Calculated properties

A neutral gallium-on-phosphorus antisite in Ga3AlPAs3 (Pm, #6) (vs. pure elements, 32 atoms/cell) was studied in DFT-PBEsol, where its defect formation energy equals 2.46 eV.
A neutral silicon-site vacancy in MoCoSi (F-43m, #216) (vs. pure elements, 24 atoms/cell) was studied in DFT-PBE, where its defect formation energy equals 1.99 eV.
Within DFT-PBEsol, a neutral oxygen-site vacancy (4-fold site) in gamma-HMnO2 (P21/c, #14) (vs. pure elements, 32 atoms/cell) is found to have a defect formation energy of 4.04 eV.
A neutral aluminum-site vacancy in Ga2AlPAs2 (P3m1, #156) (vs. pure elements, 24 atoms/cell) was studied in PET-OMat-S (machine-learned potential), where its defect formation energy equals 3.72 eV.